First-principles data

Cu2Al3 (P-3m1), (10-10) surface, 3.6 Å film by PBE => electronic DOS in a window of about ±0.2 eV centered on the Fermi energy 0.568 states/eV per atom
delta′-Ti2N (I41/amd), (110) surface, 5.8 Å film by PBE => electronic DOS in a window of about ±0.2 eV centered on the Fermi energy 0.982 states/eV per atom
RbAu4In2(101) (I4/mcm), thickness t = 9.1 Å by PBEsol => electronic DOS in a window of about ±0.2 eV centered on the Fermi energy 0.368 states/eV per atom
FeB-type HfSi (Pnma), (001) surface, 13.0 Å film by PBEsol => electronic DOS in a window of about ±0.2 eV centered on the Fermi energy 0.609 states/eV per atom
HfMoN2(11-20) (P-6m2), thickness t = 7.4 Å by LDA => electronic DOS in a window of about ±0.2 eV centered on the Fermi energy 0.566 states/eV per atom
CeSi (Pnma) by PBE => electronic DOS in a window of about ±0.2 eV centered on the Fermi energy 2.901 states/eV per atom, spin polarisation of the electronic states near the Fermi level 54.45 %, largest local magnetic moment (spin contribution) 0.665 μ_B
WGe2(001) (I4/mmm), thickness t = 4.1 Å by PBEsol => electronic DOS in a window of about ±0.2 eV centered on the Fermi energy 1.221 states/eV per atom
WVS4 (C2/m), sheet, 4 layers by PBE+D3(BJ) => electronic DOS in a window of about ±0.2 eV centered on the Fermi energy 0.490 states/eV per atom
C49 TiSi2(001) (Cmcm), thickness t = 8.9 Å by PBEsol => electronic DOS in a window of about ±0.2 eV centered on the Fermi energy 0.349 states/eV per atom
TaNbC2 (P-6m2) by PBE => electronic DOS in a window of about ±0.2 eV centered on the Fermi energy 0.781 states/eV per atom, mean Fermi speed 3.483 10⁵ m/s
Si5CGe4 (R3m) by LDA => electronic DOS in a window of about ±0.2 eV centered on the Fermi energy 0.099 states/eV per atom
MnFeNi(11-20) (P3m1), thickness t = 6.1 Å by r2SCAN (remark: doubtful) => electronic DOS in a window of about ±0.2 eV centered on the Fermi energy 1.451 states/eV per atom